| Formula | Symmetry | Case | Method | Remark | Result |
|---|---|---|---|---|---|
| CuHgO$_{2}$(010) | C2/m, No. 12 | 6.0 Å thick layer | DFT-PBEsol | - | magnetization M 0.00 μ_B/atom |
| La3FeAu | C2/m | (010) surface, 3.8 Å film | DFT-HSE06 | - | magnetization M 0.02 μ_B/atom |
| ordered Si$_{0.25}$Ge$_{0.75}$C | Cm, No. 8 | - | DFT-PBEsol | - | V/N 11.5 Å^3/atom |
| CrSb$_{3}$S$_{8}$ | R$\bar{3}$m, No. 166 | - | r²SCAN+rVV10 | - | V/N 22.2 Å^3/atom |
| filled skutterudite LaRu$_{4}$As$_{12}$ | - | Ir$_\text{Ru}$, sublattice concentration 1/8 | r²SCAN+SOC | doubtful: it includes the strain energy of another functional's geometry | substitutional energy -0.88 eV |
| InAsS$_{3}$ | Pnma, No. 62 | Si$_\text{As}$, sublattice concentration 1/8 | r²SCAN+D4 | doubtful | total spin magnetic moment of the cell 0.333 μ_B; highest spin moment of any atom 0.037 μ_B |
| ordered Sn$_{0.0625}$Ge$_{0.875}$Si$_{0.0625}$ | P3m1, No. 156 | - | DFT-PBEsol | - | Voigt–Reuss–Hill shear modulus 42.69 GPa; E$_{Hill}$ 105.1 GPa; elastic constant C$_{11}$ 124.9 GPa; elastic constant C$_{12}$ 39.13 GPa; elastic constant C$_{13}$ 29.34 GPa |
| double perovskite La$_{2}$NiPtO$_{6}$ | - | - | DFT-HSE06 | - | calculated width of the largest electronic gap close to E$_{F}$ 3.406 eV; calculated energy of the lowest unoccupied state relative to the highest occupied state 3.406 eV; highest spin moment of any atom 1.718 μ_B |
| ScPd$_{2}$Ag | P4/mmm, No. 123 | - | r²SCAN+D3(BJ) | doubtful: the average over energy may be far from the value at the Fermi level itself, and can even change the other way | N(E) within ~0.4 eV of E$_{F}$ 0.457 states/eV per atom |
| A15 Nb$_{3}$Te | - | Se$_\text{Te}$, sublattice concentration 1/8 | DFT-HSE06 | - | N(E) within ~0.4 eV of E$_{F}$ 0.403 states/eV per atom |
| CuZnGaSe$_{3}$ | Cm, No. 8 | - | DFT-PBEsol | - | V/N 21.8 Å^3/atom |
| Cs$_{2}$ReFBr$_{5}$ | I4mm, No. 107 | - | optPBE-vdW | not the ground state | highest spin moment of any atom 2.366 μ_B |
| MnCoGa(100) | I4mm, No. 107 | 7.4 Å thick layer | HSE12 | doubtful: it includes the strain energy of another functional's geometry | γ$_{surf}$ 1.67 J/m² |
| Ti$_{5}$MoSi$_{2}$ | P$\bar{4}$m2, No. 115 | - | DFT-r2SCAN | - | formation energy -0.47 eV atom⁻¹ |
| Ir$_{2}$W$_{2}$PO$_{9}$ | P1, No. 1 | short dopant–dopant distance | DFT-PBEsol | - | N(E) within ~0.4 eV of E$_{F}$ 0.282 states/eV per atom |
| TiV$_{5}$Sn$_{2}$ | P$\bar{4}$m2, No. 115 | Va$_\text{V}^{×}$ (next to 2 Ti), 32-atom supercell, referenced to the pure elements | DFT-HSE06 | doubtful: it includes the strain energy of another functional's geometry | defect formation enthalpy ΔH$_{f}$ 1.07 eV |
| TaW$_{4}$Mo | P2$_{1}$/m, No. 11 | W$_\text{Ta}^{×}$, 24-atom supercell, referenced to the pure elements | DFT-r2SCAN | - | defect formation enthalpy ΔH$_{f}$ 0.43 eV |
| ordered AgTe$_{0.5}$SSe$_{0.5}$(010) | Cmc2$_{1}$, No. 36 | 8.4 Å thick layer | optB88-vdW | doubtful: it includes the strain energy of another functional's geometry | γ$_{surf}$ 0.25 J/m² |
| CaSiN$_{2}$(110) | I$\bar{4}$2d, No. 122 | 9.2 Å thick layer | DFT (LDA) | - | EA 1.52 eV |
| ordered GaP$_{0.25}$As$_{0.25}$Sb$_{0.5}$ | I$\bar{4}$, No. 82 | S$_\text{P}$, sublattice concentration 1/4 | DFT-r2SCAN | - | calculated width of the largest electronic gap close to E$_{F}$ 0.699 eV; calculated energy of the lowest unoccupied state relative to the highest occupied state 0.000 eV |
| HfTa$_{2}$Nb$_{2}$C$_{5}$ | C2/m, No. 12 | C$_\text{i}^{×}$, 30-atom supercell, referenced to the pure elements | PET-OMat-S (machine-learned potential) | - | defect formation enthalpy ΔH$_{f}$ 4.90 eV |
| CuInGeSe$_{4}$ | C2, No. 5 | - | PET-OMAD-S (machine-learned potential) | - | V/N 24.9 Å^3/atom |
| Co$_{3}$NiSi$_{2}$ | Pmn2$_{1}$, No. 31 | Ir$_\text{Co}$ (site 2 of 3), sublattice concentration 1/12 | DFT-PBEsol | - | substitutional energy 0.11 eV |
| NbMoSe$_{4}$ | - | Vac$_\text{Nb}^{×}$ in a sheet, 36-atom supercell, referenced to the pure elements | optB86b-vdW | doubtful: it includes the strain energy of another functional's geometry | defect formation enthalpy ΔH$_{f}$ 5.06 eV |